{"compound": "vapor-phase elimination of atomic Cl from Si(SiCl₃)Cl₂ to give Si(SiCl₃)Cl", "method": "B2GP-PLYP-D3(BJ)//ωB97X-D3(BJ)", "remark": "not checked against measurements", "bond dissociation energy at 0 K [eV]": 3.46}
{"compound": "unmodified Cu₂O (111) surface", "system": "ordered monolayer of the alcohol C10H5F17O (R-OH → RO* + H*, R = 1H,1H,2H,2H-perfluorodecyl, H* on a surface anion), 3.23 molecules per nm², 1 per cell", "method": "BEEF-vdW on rev-vdW-DF2 geometries", "remark": "not checked against measurements; a non-stoichiometric surface may be more stable; protons moved, so the layer isn't quite the equation's product; includes a rearrangement of the surface", "reaction energy per molecule (from the uncoated surface and the gas, negative if favourable) [eV]": -1.86}
{"compound": "amorphous Si₃N₄ with surface densities of 4.3 NH₂ and 4.3 NH per nm²", "system": "(cyclopentadienyl)tris(dimethylamido)hafnium adsorbed on a full inhibitor layer of acetylacetone (enol) (bound by Hacac + NH2* → C5H7O2* + NH3; 3.4 per nm²), 1.16 nm² cell", "method": "rev-vdW-DF2//r2SCAN+rVV10", "remark": "not checked against measurements; one patch of a glass that a learned potential made; the slab has a lower form", "molecular adsorption energy (negative if bound) [eV]": -0.56}
{"compound": "the aqueous cleavage of the Si-Si bond of SiH(SiH3)2-SiH3 (a cluster model of silicon) by F⁻ with NH4⁺", "system": "3 further explicit waters, etchant at 1 mol/L, its parts already together, an alternative to the lowest path found, associative path", "method": "LC-ωPBE-D3(BJ)/SMD//B3LYP-D4", "remark": "this method missed its lab check; rough, as a constrained structure stands in for a saddle", "Gibbs energy barrier at 25 °C (largest rise from the reactants or any minimum reached first) [kJ/mol]": 139.2}
{"compound": "isolated slab with 8 metal-atom layers built from bulk ferroelectric Pca21 HfO₂ in the (110) orientation", "system": "polar axis c, with 3 × (O replaced by 2 F) on each face per 36 Å² cell", "method": "one-shot HSE06 on r2SCAN+rVV10 orbitals and geometries", "remark": "not checked against measurements; it may have no barrier to the lower form; only metastable; the k-mesh can miss a band edge", "electron affinity (from the bulk band edge, mean of both faces) [eV]": 4.44}
{"compound": "oxygen interstitial in low-density a-InGaZnO₄ with a density of 5.24 g cm⁻³", "system": "at a site where it rests at charge 0 as a peroxide ion, with O bonded to Zn at 2.11 Å, In at 2.21 Å, and O bonded to Ga at 1.90 Å, In at 2.25 Å", "method": "r2SCAN", "remark": "a learned potential made the glass; not checked against measurements, and a related check on crystals missed; a single hole may be bound too weakly; one site in one model", "transition level below conduction band (0/-1) [eV]": 0.78, "transition level below conduction band (-1/-2) [eV]": 0.92, "transition level above valence band (0/-1) [eV]": 0.46, "transition level above valence band (-1/-2) [eV]": 0.33}
{"compound": "gaseous GeCl3(dmp)⁺", "system": "doublet, cation of: trichloro(3-dimethylaminopropyl)germane", "method": "ωB97X-D3(BJ)", "highest Hirshfeld spin population on one Cl atom": 0.01, "Hirshfeld spin population on the 3-dimethylaminopropyl ligand": 0.99}
{"compound": "Ru(0001) (clean surface)", "system": "F atom (bonded to C) of intact adsorbed CF, coverage 0.99 per nm²", "method": "r2SCAN+rVV10", "bond length F-C [Å]": 1.33, "height above the adsorbate-free surface's top heavy atom [Å]": 2.6}
{"compound": "surface reaction AlH₃Cl(ads) + WOCl₃(ads) → WHOCl₃(ads) + AlH₂Cl(ads) on W(110)", "method": "optB88-vdW//rev-vdW-DF2", "remark": "this method puts whole depositions too far uphill", "reaction energy (each species adsorbed separately) [eV]": 0.55}
{"compound": "gas-phase reaction CH3CH2OH + cyclo[OSiH2OSiH2] → CH3CH2OSiH2OSiH2OH", "system": "second reactant: a molecular model of a siloxane ring of two Si; surface modeled: silica", "method": "PBE0-D3(BJ)//ωB97X-D3(BJ)", "remark": "not checked against measurements", "reaction enthalpy at 298 K [kJ/mol]": -128.2}
{"compound": "Si3≡Si• dangling bond near the Si₂N₂O/Si(001) interface", "system": "1.0 Å into the Si from interface 2, total charge 0, reaction: Si-H + HF → Si-F + H2", "method": "HISS + transition-state theory with a kT/h prefactor", "remark": "one path at one site in one model; the bonds that change differ from those named; not checked against measurements", "log10 of the zero-point-corrected forward rate per second (at 125 °C)": -7.7, "log10 of the zero-point-corrected forward rate per second (at 400 °C)": 1.0, "log10 of the zero-point-corrected reverse rate per second (at 125 °C)": -15.3, "log10 of the zero-point-corrected reverse rate per second (at 400 °C)": -3.6}
{"compound": "amorphous In₂O₃", "system": "In atom (bonded to 5 O; 3.59 Å from the defect) at an O vacancy (charge +2; the missing O was bonded to 4 In; nearest metals In at 2.2 Å, In at 2.3 Å, In at 2.3 Å, In at 2.7 Å and In at 3.6 Å)", "method": "LAK on r2SCAN geometries", "remark": "such values missed their lab check, which had only other elements; a learned potential made the glass; includes a lasting rearrangement of the glass", "quadrupole coupling C_Q of ¹¹⁵In [MHz]": -195}